First-principles data

[rev-vdW-DF2] MoO2Cl2 on the (321) surface of molybdenum precovered with 7.2 CH3 species per nm², periodic surface cell of 1.11 square nanometres (remark: this method missed its lab check on clean surfaces; the layer rearranges into a higher form than its reference, and a lower one may exist; an adsorbed state may be short-lived; it may split as it lands; the search may have missed a lower arrangement of the layer): change in E_ads with respect to the pristine surface (positive = less strongly bound) = 2.39 eV
[optB88-vdW//rev-vdW-DF2] O(ads) on Ru(10-15) with 1.8 C5H4Et(ads) per nm² already present, periodic surface cell of 1.69 square nanometres (remark: the same calculation in rev-vdW-DF2 missed its lab check on clean surfaces; the clean surface's cell may differ in width): change in E_ads with respect to the pristine surface (positive = less strongly bound) = -0.18 eV
[optB88-vdW//rev-vdW-DF2] Cu(hfac)2 adsorbed on Al-terminated θ-CuAl2(001) precovered with 2.7 C2H5 per nm², 1.83 nm² cell, hfac: hexafluoroacetylacetonate (remark: the same calculation in rev-vdW-DF2 missed its lab check on clean surfaces; the surface itself rearranges; it may split as it lands; it binds differently on the clean surface): change in E_ads with respect to the pristine surface (positive = less strongly bound) = 0.24 eV
[r2SCAN+rVV10//rev-vdW-DF2] O_ad on Cp/Rh(111) with a Cp surface density of 1.9 nm⁻², periodic surface cell of 1.57 square nanometres (remark: the same calculation in rev-vdW-DF2 missed its lab check on clean surfaces; the slab's lower magnetic state isn't used; the clean surface's cell may differ in width): change in E_ads with respect to the pristine surface (positive = less strongly bound) = -0.01 eV
[optB88-vdW//rev-vdW-DF2] SiH3N(CH3)2 adsorbate on the Ni/Si-terminated NiSi(111) slab with a pre-existing Si adlayer of 2.6 atoms nm⁻², periodic surface cell of 1.16 square nanometres (remark: the same calculation in rev-vdW-DF2 missed its lab check on clean surfaces; an adsorbed state may be short-lived; it may split as it lands): change in E_ads with respect to the pristine surface (positive = less strongly bound) = 0.29 eV